SnGeSSe$_3$ in #6, under biaxial strain of +2.4% in the (001) plane / PBE+D3(BJ) / lattice constant a 6.510 Å / lattice constant b 3.773 Å / lattice constant c 11.38 Å / density 5.471 g/cm³ / mean distance to the nearest neighbour 2.609 Å / shortest distance from Ge to its first shell of neighbours 2.503 Å
BaCd$_3$Te$_4$ in #221 / MACE-MPA-0 (machine-learned potential) / formation energy -0.54 eV/atom